When CaNiGa2 (Cmcm) is calculated with r2SCAN meta-GGA, the single-axis rms displacement u_rms (Ca, 298 K) is 0.098 Å, the single-axis rms displacement u_rms (Ni, 298 K) is 0.086 Å and the single-axis rms displacement u_rms (Ga, 298 K) is 0.095 Å. We ran r2SCAN+rVV10 on Ba2CaGa2As4 (C2/m, monoclinic) and found that its single-axis rms displacement u_rms (Ba, 298 K) is 0.110 Å, its single-axis rms displacement u_rms (Ca, 298 K) is 0.103 Å, its single-axis rms displacement u_rms (Ga, 298 K) is 0.101 Å and its single-axis rms displacement u_rms (As, 298 K) is 0.098 Å. We ran r2SCAN+rVV10 on CsTbZnSe3 (Cmcm) and found that its single-axis rms displacement u_rms (Cs, 298 K) is 0.148 Å, its single-axis rms displacement u_rms (Tb, 298 K) is 0.101 Å, its single-axis rms displacement u_rms (Zn, 298 K) is 0.116 Å and its single-axis rms displacement u_rms (Se, 298 K) is 0.104 Å. When Zn5Se4S (R3m, rhombohedral) is calculated with r2SCAN meta-GGA, the single-axis rms displacement u_rms (Zn, 298 K) is 0.111 Å, the single-axis rms displacement u_rms (Se, 298 K) is 0.096 Å and the single-axis rms displacement u_rms (S, 298 K) is 0.093 Å. We ran r2SCAN meta-GGA on MoN2 (P63/mmc) and found that its single-axis rms displacement u_rms (Mo, 298 K) is 0.038 Å and its single-axis rms displacement u_rms (N, 298 K) is 0.053 Å. When MoTeO6 (R-3, rhombohedral) is calculated with r2SCAN meta-GGA, the single-axis rms displacement u_rms (Mo, 298 K) is 0.054 Å, the single-axis rms displacement u_rms (Te, 298 K) is 0.053 Å and the single-axis rms displacement u_rms (O, 298 K) is 0.078 Å. We ran r2SCAN meta-GGA on post-perovskite MgGeO3 (Cmcm) and found that its single-axis rms displacement u_rms (Mg, 298 K) is 0.109 Å, its single-axis rms displacement u_rms (Ge, 298 K) is 0.057 Å and its single-axis rms displacement u_rms (O, 298 K) is 0.067 Å. When half-Heusler TiNiSn is calculated with r2SCAN meta-GGA, the single-axis rms displacement u_rms (Ti, 298 K) is 0.068 Å, the single-axis rms displacement u_rms (Ni, 298 K) is 0.067 Å and the single-axis rms displacement u_rms (Sn, 298 K) is 0.066 Å. When beta-MoSi2 (P6_222, hexagonal) is calculated with r2SCAN meta-GGA, the single-axis rms displacement u_rms (Mo, 298 K) is 0.046 Å and the single-axis rms displacement u_rms (Si, 298 K) is 0.061 Å. We ran r2SCAN meta-GGA on IrF4 (Fdd2) and found that its single-axis rms displacement u_rms (Ir, 298 K) is 0.093 Å and its single-axis rms displacement u_rms (F, 298 K) is 0.127 Å. When Cs6AlSb3 (P21/m) is calculated with r2SCAN+rVV10, the single-axis rms displacement u_rms (Cs, 298 K) is 0.174 Å, the single-axis rms displacement u_rms (Al, 298 K) is 0.131 Å and the single-axis rms displacement u_rms (Sb, 298 K) is 0.147 Å. When NaSr4B3N6 (Im-3m) is calculated with r2SCAN meta-GGA, the single-axis rms displacement u_rms (Na, 298 K) is 0.091 Å, the single-axis rms displacement u_rms (Sr, 298 K) is 0.093 Å, the single-axis rms displacement u_rms (B, 298 K) is 0.085 Å and the single-axis rms displacement u_rms (N, 298 K) is 0.100 Å. We ran r2SCAN meta-GGA on NaNbSe2 (P6_3/mmc, hexagonal) and found that its single-axis rms displacement u_rms (Na, 298 K) is 0.117 Å, its single-axis rms displacement u_rms (Nb, 298 K) is 0.069 Å and its single-axis rms displacement u_rms (Se, 298 K) is 0.077 Å. We ran r2SCAN meta-GGA on Ta5Ni4P4 (I4/m, tetragonal) and found that its single-axis rms displacement u_rms (Ta, 298 K) is 0.054 Å, its single-axis rms displacement u_rms (Ni, 298 K) is 0.066 Å and its single-axis rms displacement u_rms (P, 298 K) is 0.058 Å. When Ta6S (P-1, triclinic) is calculated with r2SCAN meta-GGA, the single-axis rms displacement u_rms (Ta, 298 K) is 0.062 Å and the single-axis rms displacement u_rms (S, 298 K) is 0.070 Å. When MgHgSn2P4 (I-4) is calculated with r2SCAN+rVV10, the single-axis rms displacement u_rms (Mg, 298 K) is 0.115 Å, the single-axis rms displacement u_rms (Hg, 298 K) is 0.138 Å, the single-axis rms displacement u_rms (Sn, 298 K) is 0.098 Å and the single-axis rms displacement u_rms (P, 298 K) is 0.101 Å. When corundum-type Ga2O3 is calculated with r2SCAN meta-GGA, the single-axis rms displacement u_rms (Ga, 298 K) is 0.060 Å and the single-axis rms displacement u_rms (O, 298 K) is 0.065 Å. When La2SeSF2 (P4mm) is calculated with r2SCAN meta-GGA, the single-axis rms displacement u_rms (La, 298 K) is 0.079 Å, the single-axis rms displacement u_rms (Se, 298 K) is 0.082 Å, the single-axis rms displacement u_rms (S, 298 K) is 0.089 Å and the single-axis rms displacement u_rms (F, 298 K) is 0.100 Å. When Ca2N (R-3m) is calculated with r2SCAN+rVV10, the single-axis rms displacement u_rms (Ca, 298 K) is 0.100 Å and the single-axis rms displacement u_rms (N, 298 K) is 0.102 Å. We ran r2SCAN meta-GGA on YRu4Sn6 (I-42m, tetragonal) and found that its single-axis rms displacement u_rms (Y, 298 K) is 0.116 Å, its single-axis rms displacement u_rms (Ru, 298 K) is 0.068 Å and its single-axis rms displacement u_rms (Sn, 298 K) is 0.081 Å. We ran r2SCAN+rVV10 on MgHgSn2As4 (I-4, tetragonal) and found that its single-axis rms displacement u_rms (Mg, 298 K) is 0.128 Å, its single-axis rms displacement u_rms (Hg, 298 K) is 0.159 Å, its single-axis rms displacement u_rms (Sn, 298 K) is 0.108 Å and its single-axis rms displacement u_rms (As, 298 K) is 0.113 Å. We ran r2SCAN+rVV10 on CaFe2O4-type BaDy2S4 and found that its single-axis rms displacement u_rms (Ba, 298 K) is 0.091 Å, its single-axis rms displacement u_rms (Dy, 298 K) is 0.084 Å and its single-axis rms displacement u_rms (S, 298 K) is 0.089 Å. When BaY2GeN4 (Cmcm, orthorhombic) is calculated with r2SCAN meta-GGA, the single-axis rms displacement u_rms (Ba, 298 K) is 0.083 Å, the single-axis rms displacement u_rms (Y, 298 K) is 0.061 Å, the single-axis rms displacement u_rms (Ge, 298 K) is 0.058 Å and the single-axis rms displacement u_rms (N, 298 K) is 0.077 Å. When Ba2CrS3 (Pnma) is calculated with r2SCAN+rVV10, the single-axis rms displacement u_rms (Ba, 298 K) is 0.103 Å, the single-axis rms displacement u_rms (Cr, 298 K) is 0.100 Å and the single-axis rms displacement u_rms (S, 298 K) is 0.108 Å. When PbSb2O6-type CaSb2O6 is calculated with r2SCAN meta-GGA, the single-axis rms displacement u_rms (Ca, 298 K) is 0.083 Å, the single-axis rms displacement u_rms (Sb, 298 K) is 0.064 Å and the single-axis rms displacement u_rms (O, 298 K) is 0.082 Å. We ran r2SCAN+rVV10 on 1T-Ta2CS2 (P-3m1, trigonal) and found that its single-axis rms displacement u_rms (Ta, 298 K) is 0.065 Å, its single-axis rms displacement u_rms (C, 298 K) is 0.070 Å and its single-axis rms displacement u_rms (S, 298 K) is 0.071 Å. We ran r2SCAN+U on Ca4MnO5 (I4/m, tetragonal) and found that its single-axis rms displacement u_rms (Ca, 298 K) is 0.070 Å, its single-axis rms displacement u_rms (Mn, 298 K) is 0.099 Å and its single-axis rms displacement u_rms (O, 298 K) is 0.084 Å. We ran r2SCAN+U on BaV4O9 (P2/c, monoclinic) and found that its single-axis rms displacement u_rms (Ba, 298 K) is 0.108 Å, its single-axis rms displacement u_rms (V, 298 K) is 0.069 Å and its single-axis rms displacement u_rms (O, 298 K) is 0.087 Å. When SrZnSb (C2/m, monoclinic) is calculated with r2SCAN+rVV10, the single-axis rms displacement u_rms (Sr, 298 K) is 0.109 Å, the single-axis rms displacement u_rms (Zn, 298 K) is 0.117 Å and the single-axis rms displacement u_rms (Sb, 298 K) is 0.100 Å. We ran r2SCAN meta-GGA on calcium-ferrite-type CaGa2O4 (Pnma) and found that its single-axis rms displacement u_rms (Ca, 298 K) is 0.067 Å, its single-axis rms displacement u_rms (Ga, 298 K) is 0.059 Å and its single-axis rms displacement u_rms (O, 298 K) is 0.066 Å. We ran r2SCAN meta-GGA on TlHP2O7 (P2_1/c, monoclinic) and found that its single-axis rms displacement u_rms (Tl, 298 K) is 0.092 Å, its single-axis rms displacement u_rms (H, 298 K) is 0.214 Å, its single-axis rms displacement u_rms (P, 298 K) is 0.098 Å and its single-axis rms displacement u_rms (O, 298 K) is 0.139 Å. When Rb3MnO3 (P2_1/c, monoclinic) is calculated with r2SCAN+U, the single-axis rms displacement u_rms (Rb, 298 K) is 0.132 Å, the single-axis rms displacement u_rms (Mn, 298 K) is 0.098 Å and the single-axis rms displacement u_rms (O, 298 K) is 0.123 Å.